Within r2SCAN on HSE06 geometries, the complex formed by interstitial H and a Si antisite on the Hf site in zircon-type HfSiO4 (charge 0, spin 1/2, about C1 symmetry, nucleus: O with 2 Si at 1.66 to 1.68 Å and 1 Hf at 2.31 Å, 1.68 Å from the atom with the most spin) (remark: this charge is never the stable one; in a test radical the isotropic part was over 25% off the all-electron value) is found to have an a_iso(¹⁷O) of -50.7 MHz and an anisotropic part b of the ¹⁷O hyperfine interaction (A∥ = a_iso + 2b) of -7.03 MHz.